DFT results

When NbVCrFe (F$\bar{4}$3m) is calculated with r²SCAN, the real permittivity ε′ at 633 nm is 0.82 and the imaginary part of the relative permittivity at 633 nm is 27. When MnAu$_3$Zn$_4$ (I4/mmm) is calculated with r²SCAN, the real permittivity ε′ at 633 nm is -5.0 and the imaginary part of the relative permittivity at 633 nm is 17. When La$_2$Pd$_5$P$_2$ (P4/mmm) is calculated with r²SCAN, the real permittivity ε′ at 633 nm is 9.5 and the imaginary part of the relative permittivity at 633 nm is 22. When Ti5Ni4Ru (P4/mmm) is calculated with r²SCAN, the real permittivity ε′ at 633 nm is 6.1 and the imaginary part of the relative permittivity at 633 nm is 11. When Sc2PtIn (P4/mmm) is calculated with r²SCAN, the real permittivity ε′ at 633 nm is -1.3 and the imaginary part of the relative permittivity at 633 nm is 14. When ZrAuSn$_2$ (P4/nmm) is calculated with r²SCAN, the real permittivity ε′ at 633 nm is 1.2 and the imaginary part of the relative permittivity at 633 nm is 33. When Sr$_2$MgIr$_3$Sb$_4$ (P$\bar{4}$m2) is calculated with r²SCAN, the real permittivity ε′ at 633 nm is -2.2 and the imaginary part of the relative permittivity at 633 nm is 8.2. We ran r²SCAN on TaW$_7$ (R$\bar{3}$m) and found that its real permittivity ε′ at 633 nm is 0.46 and its imaginary part of the relative permittivity at 633 nm is 25. We ran r²SCAN on ScHf$_2$Ga$_9$ (P4/mmm) and found that its real permittivity ε′ at 633 nm is -4.5 and its imaginary part of the relative permittivity at 633 nm is 21. When Sc$_4$As$_3$Te (Cmmm) is calculated with r²SCAN, the real permittivity ε′ at 633 nm is 8.8 and the imaginary part of the relative permittivity at 633 nm is 9.7. When CoTeSe (P3m1) is calculated with r2SCAN+rVV10, the real permittivity ε′ at 633 nm is 3.8 and the imaginary part of the relative permittivity at 633 nm is 20. We ran r²SCAN on BaPd$_8$P$_4$ (I4/m) and found that its real permittivity ε′ at 633 nm is -7.1 and its imaginary part of the relative permittivity at 633 nm is 15. We ran r²SCAN on Ba$_3$Au$_2$Sn$_7$ (Cmmm) and found that its real permittivity ε′ at 633 nm is -6.4 and its imaginary part of the relative permittivity at 633 nm is 17. We ran r²SCAN on Yb$_2$Ge (Pnma) and found that its real permittivity ε′ at 633 nm is 13 and its imaginary part of the relative permittivity at 633 nm is 18. We ran r²SCAN on SrCuZn$_3$ (Cmcm) and found that its real permittivity ε′ at 633 nm is -17 and its imaginary part of the relative permittivity at 633 nm is 15. When Mg$_4$IrZn (I4/mcm) is calculated with r²SCAN, the real permittivity ε′ at 633 nm is -8.0 and the imaginary part of the relative permittivity at 633 nm is 14. We ran r²SCAN on SrRu4B4 (P42/n) and found that its real permittivity ε′ at 633 nm is 8.4 and its imaginary part of the relative permittivity at 633 nm is 19. When CaAu8Bi3 (R3m) is calculated with r²SCAN, the real permittivity ε′ at 633 nm is -2.1 and the imaginary part of the relative permittivity at 633 nm is 29. When Mg$_2$Rh$_3$Sb$_2$ (R3m) is calculated with r²SCAN, the real permittivity ε′ at 633 nm is -4.2 and the imaginary part of the relative permittivity at 633 nm is 13. When Ti3NiSi3 (C2/m) is calculated with r²SCAN, the real permittivity ε′ at 633 nm is 2.3 and the imaginary part of the relative permittivity at 633 nm is 20. We ran r²SCAN on AuAs$_2$Te (P2/m) and found that its real permittivity ε′ at 633 nm is -25 and its imaginary part of the relative permittivity at 633 nm is 17. When Ti$_4$AlGe$_7$ (I$\bar{4}$m2) is calculated with r²SCAN, the real permittivity ε′ at 633 nm is 12 and the imaginary part of the relative permittivity at 633 nm is 28. We ran r²SCAN on CaCuAu (P$\bar{6}$m2) and found that its real permittivity ε′ at 633 nm is -8.1 and its imaginary part of the relative permittivity at 633 nm is 8.2. We ran r²SCAN on NiPdAl$_2$ (P4/mmm) and found that its real permittivity ε′ at 633 nm is -1.6 and its imaginary part of the relative permittivity at 633 nm is 4.5.